Computed values

We ran DFT (r2SCAN) on interstitial C in Mo3Al (Pm-3n) (under 1 bar each of CH4 and H2, if no compound forms) (remark: not checked against measurements) and found that its log10 of the solubility in C atoms per host atom (100 °C) is -41.6, its log10 of the solubility in C atoms per host atom (400 °C) is -20.4 and its log10 of the solubility in C atoms per host atom (800 °C) is -10.3.

When carbon in an interstitial position in Ta5N6 (tantalum nitride) (P63/mcm, #193) (C on the N site with the host atom pushed off it, p(CH4) = p(H2) = 1 bar, assuming no compound formation) is calculated with r2SCAN+rVV10 on rescaled r2SCAN geometries (remark: not checked against measurements; the real crystal is probably full of vacancies, unlike this ideal one), the log10 of the solubility in C atoms per host atom (100 °C) is -58.0, the log10 of the solubility in C atoms per host atom (400 °C) is -30.0 and the log10 of the solubility in C atoms per host atom (800 °C) is -16.8.

We ran PBEsol on rescaled RPBE geometries on C trapped at a vacancy in Co (P63/mmc) (ferromagnetic, vacancies in equilibrium, under 1 bar each of CH4 and H2, if no compound forms) (remark: not checked against measurements) and found that its log10 of the solubility in C atoms per host atom (100 °C) is -39.2, its log10 of the solubility in C atoms per host atom (400 °C) is -19.0 and its log10 of the solubility in C atoms per host atom (800 °C) is -9.4.

When carbon in an interstitial position in Hf (hafnium metal) (P63/mmc, #194) (CH4 and H2 partial pressures of 1 bar each, compound formation neglected) is calculated with PBEsol on rescaled r2SCAN geometries (remark: the same calculation in r2SCAN missed its lab check on heats of solution; beyond the dilute limit, so only a formal value), the log10 of the solubility in C atoms per host atom (100 °C) is 17.2, the log10 of the solubility in C atoms per host atom (400 °C) is 11.9 and the log10 of the solubility in C atoms per host atom (800 °C) is 9.6.

When interstitial C in TiN (Fm-3m) (C takes a site of N and pushes that atom out, under 1 bar each of CH4 and H2, if no compound forms) is calculated with RPBE on rescaled r2SCAN geometries (remark: not checked against measurements), the log10 of the solubility in C atoms per host atom (100 °C) is -80.2, the log10 of the solubility in C atoms per host atom (400 °C) is -41.9 and the log10 of the solubility in C atoms per host atom (800 °C) is -23.8.